Calculated properties

CsCl-type NiAl Σ3 (112)[1$\bar{1}$0] symmetric tilt boundary with Mo replacing Ni, 1.24 solute atoms/nm²
functional: PBEsol
remark: not checked against measurements
segregation energy from the same sort of site in bulk NiAl (negative if bound) (most stable site): -0.33 eV